DFT results

We ran r2SCAN meta-GGA on Y4Rh3Zn [P4/mmm] and found that its yttrium 4d density of states at the Fermi energy per eV per yttrium atom is 0.49, its rhodium 4d density of states at the Fermi energy per eV per rhodium atom is 0.51 and its zinc 3d density of states at the Fermi energy per eV per zinc atom is 0.013.

We ran r2SCAN meta-GGA on VRhAs [P-62m] and found that its shortest Rh–As bond length is 2.40 Å and its shortest V–As bond length is 2.61 Å.

We ran r2SCAN meta-GGA on FeNi9In2 [P4/mmm] and found that its shortest Fe–Ni bond length is 2.46 Å, its shortest Ni–Ni bond length is 2.46 Å and its shortest Ni–In bond length is 2.58 Å.

When NbV2Sb [Ama2] is calculated with r2SCAN meta-GGA, the N(EF) with SOC is 0.40 per eV per atom.

When CoPdRhS4 [Imma] is calculated with r2SCAN meta-GGA, the n(S 3p) per atom summed over filled states is 4.4 and the occupied S 3p band center relative to the Fermi level is -4.28 eV.

When HeSiO2 [R-3c] is calculated with r2SCAN meta-GGA, the band gap Eg neglecting spin-orbit coupling (r2SCAN) is 7.67 eV.

We ran r2SCAN meta-GGA on CuAlTeO6 [P42nm] and found that its electron DOS effective mass is 17 m₀, its effective density of states for electrons at room temperature is 1.7e+21 cm^-3, its CB1–CB2 separation within the CBM spin channel is 0.00 eV, its mh is 1.6 m₀, its hole DOS mass mdh is 1.5 m₀ and its valence band effective density of states Nv at room temperature is 4.7e+19 cm^-3.

We ran HSE06 hybrid DFT on C14H12FNO2 [Pc] and found that its theoretical energy band gap is 3.62 eV.

When LaRu2RhGa4 [R-3m] is calculated with r2SCAN meta-GGA, the ħω_p is 3.87 eV, the square root of the mean-square Fermi velocity is 3.67 ×10⁵ m/s, the ρ·λ is 13.6 ×10⁻¹⁶ Ω m², the ωp,min is 2.15 eV, the plasma frequency along the direction where it is highest is 4.49 eV and the ρλ along the most favorable axis is 10.5 ×10⁻¹⁶ Ω m².

We ran r2SCAN+rVV10 on C14H10F6N2 [P-1] and found that its average Bader volume of C is 8.0 Å^3, its average Bader volume of H is 6.6 Å^3, its average Bader volume of N is 21.8 Å^3 and its average Bader volume of F is 14.3 Å^3.

When TlLu2CuS4 [Cmcm] is calculated with r2SCAN meta-GGA, the heat of formation is -1.62 eV per atom.

We ran r2SCAN meta-GGA on La3Ti2N6 [I4/mmm] and found that its CIE L* is 62, its CIE 1976 a* coordinate is 2, its CIELAB yellow-blue coordinate b* is 3 and its chroma in the CIE L*a*b* colour space is 4.

When ScTiNi2H6 [Amm2] is calculated with r2SCAN meta-GGA, the optical dielectric constant (real part, 633 nm) is 5.1 and the optical dielectric constant (imaginary part, 633 nm) is 11.

When SiC3H9Cl [P21/m] is calculated with r2SCAN+rVV10, the convex hull distance ΔE_hull is 10 meV per atom, the cohesive energy is 3.96 eV per atom and the volumetric mass density is 1.20 g/cm³.

We ran r2SCAN shifted to the HSE06 gap on Hf2N2Se [P-3m1] and found that its zero-frequency electronic refractive index is 2.84, its high-frequency dielectric constant is 8.06, its 589 nm refractive index is 3.00, its long-wavelength birefringence is 0.099, its birefringence at 589 nm is 0.111 and its threshold energy for direct absorption of 1 per micrometer is 3.33 eV.

When Cu2HfTe2S [C2/m] is calculated with r2SCAN shifted to the HSE06 gap, the theoretical offset of the absorption onset above the band gap is 0.20 eV, the threshold energy for direct absorption of 10 per micrometer is 1.99 eV, the α_dir(589 nm) is 13 per μm and the ideal solar cell efficiency for a 0.5 μm thick absorber with direct absorption only is 25.8 %.